transition-state theory on r2SCAN+rVV10 run on hydrogenated silicon-rich silicon nitride (SRN, a-SiN:H, H atomic fraction 13%) represented by Si52N56H16, reaction Si-N + HCl → Si-Cl + H-N of one molecule with one Si-N bond, at one 1.73 Å bond picked as typical, with the attacked Si bonded to 1 H, 2 N and 1 Si, and the leaving N to 3 Si at angles of 108° and 127° to the bond (remark: not checked against measurements; the glass is a bond-switching model; the highest of 2 saddles; rough, as the saddle's unstable mode wasn't resolved; the attacked bond doesn't fully break; a higher saddle may lie on the way; no tunnelling or back reaction) finished: log10 of the prefactor in s⁻¹ (including the zero-point term, 900 °C) = 11.6
transition-state theory on r2SCAN+rVV10 run on amorphous SiC:H dielectric whose H atomic fraction is 42% (represented by Si40C44H60), reaction Si-Si + CH3OH → Si-OCH3 + H-Si of one molecule with one Si-Si bond, site picked for a low transition state and a low product: 2.4 Å bond, attacked Si coordinated by 3 C and 1 Si, leaving Si coordinated by 3 C and 1 Si at 96°, 101°, 118° to the bond (remark: not checked against measurements; the glass is a bond-switching model; no tunnelling or back reaction) finished: log10 of the prefactor in s⁻¹ (including the zero-point term, 900 °C) = 12.8
transition-state theory on r2SCAN+rVV10 run on GeS2 glass, reaction Ge-S + HBr → Ge-Br + H-S of one molecule with one Ge-S bond, attack on Ge bonded to 4 S, cleaving one typical 2.22 Å bond to S that bridges 2 Ge at 106° (remark: not checked against measurements; a learned potential made the glass; the highest of 2 saddles; no tunnelling or back reaction) finished: log10 of the prefactor in s⁻¹ (including the zero-point term, 900 °C) = 12.9